{"formula": "tantalum palladium selenide (Ta2Pd3Se8)", "sg": "Pbam", "case": "Ti substituting for Ta, in the growth that favours it most", "xc": "r2SCAN with HSE06 band edges", "formation energy E_f of the defect with charge 0 for a Fermi level at the top of the valence band [eV]": 0.79, "formation energy E_f of the defect with charge -1 for a Fermi level at the top of the valence band [eV]": 0.90}
{"formula": "barium gold phosphide (BaAu2P4)", "sg": "Fddd", "case": "Au vacancy, in the growth that favours it most", "xc": "r2SCAN with HSE06 band edges", "formation energy E_f of the defect with charge 0 for a Fermi level at the top of the valence band [eV]": 1.03, "formation energy E_f of the defect with charge -1 for a Fermi level at the top of the valence band [eV]": 1.11}
{"formula": "Cu2HgGeTe2Se2", "sg": "C2", "case": "Al substituting for Ge, in the growth that favours it most", "xc": "r2SCAN+rVV10 with HSE06 band edges", "formation energy E_f of the defect with charge 0 for a Fermi level at the top of the valence band [eV]": 0.75, "formation energy E_f of the defect with charge -1 for a Fermi level at the top of the valence band [eV]": 0.81}
{"formula": "Cu4SiP8", "sg": "I41/a", "case": "Cu vacancy, in the growth that favours it most", "xc": "r2SCAN with HSE06 band edges", "remark": "further charges may be stable", "formation energy E_f of the defect with charge -1 for a Fermi level at the top of the valence band [eV]": 1.50}